Computed values

According to r²SCAN, an In atom (neighbours O at 1.99, 2.03, 2.07 and 2.14 Å; nearest metal Ga at 2.89 Å) in amorphous InGaZnO4 of low density (4.75 g/cm³) (defect-free, quenched sample 7) (remark: not checked against measurements; a learned potential made the glass) has an In 1s binding energy shift without final-state effects, relative to the In average in the defect-free film of 0.39 eV.